DFT results

Ru6CoAg in P4/mmm, neutral Co vacancy, 32-atom cell by r²SCAN -> mean outward shift of the defect site's first shell of neighbours -0.027 Å, largest shift of a host atom 0.052 Å
Si$_{5}$Ge$_{3}$Sn$_{2}$ in Cm, #8, neutral V$_\text{Sn}$ center (next to 4 Ge), 30 atoms per supercell by r²SCAN -> mean outward shift of the defect site's first shell of neighbours -0.365 Å, largest shift of a host atom 0.537 Å
Al$_{8}$Au$_{4}$CaSi in P4mm, #99, neutral V$_\text{Au}$ center (site 3 of 4), 28 atoms per supercell by r²SCAN -> mean outward shift of the defect site's first shell of neighbours -0.112 Å, largest shift of a host atom 0.122 Å
SbTeBr in C2/m, neutral Te-on-Br antisite, 36-atom cell by r2SCAN+D3(BJ) -> mean outward shift of the defect site's first shell of neighbours -0.131 Å, largest shift of a host atom 0.160 Å
Ta4W3Mo in Pmmm, neutral W vacancy (site 2 of 2), 32-atom cell by r²SCAN -> mean outward shift of the defect site's first shell of neighbours -0.058 Å, largest shift of a host atom 0.064 Å
K2PbSeTe in P21/m, neutral Te-on-Se antisite, 40-atom cell by r²SCAN -> mean outward shift of the defect site's first shell of neighbours 0.131 Å, largest shift of a host atom 0.169 Å
Co$_{5}$CrAs in P4/mmm, #123, neutral As$_\text{Co}$ center (12-fold site), 28 atoms per supercell by GGA-PBEsol -> mean outward shift of the defect site's first shell of neighbours 0.033 Å, largest shift of a host atom 0.097 Å
Al$_{7}$Cr in Fm$\bar{3}$m, #225, neutral Al$_\text{Cr}$ center, 32 atoms per supercell by r²SCAN -> mean outward shift of the defect site's first shell of neighbours 0.030 Å, largest shift of a host atom 0.030 Å
In$_{7}$Sr$_{2}$Ge in P$\bar{4}$m2, #115, neutral V$_\text{In}$ center (site 3 of 5), 30 atoms per supercell by r²SCAN -> mean outward shift of the defect site's first shell of neighbours -0.601 Å, largest shift of a host atom 0.613 Å
Co3Ni in P63/mmc, neutral Co vacancy, 24-atom cell by r²SCAN -> mean outward shift of the defect site's first shell of neighbours -0.019 Å, largest shift of a host atom 0.052 Å
ZnCdSc$_{4}$O$_{8}$ in F$\bar{4}$3m, #216, neutral V$_\text{O}$ center (next to 3 Sc and 1 Zn), 28 atoms per supercell by HSE -> mean outward shift of the defect site's first shell of neighbours -0.053 Å, largest shift of a host atom 0.477 Å
Ta$_{4}$Sr$_{3}$O$_{12}$ in Im$\bar{3}$, #204, neutral V$_\text{O}$ center, 38 atoms per supercell by r²SCAN -> mean outward shift of the defect site's first shell of neighbours -0.037 Å, largest shift of a host atom 0.111 Å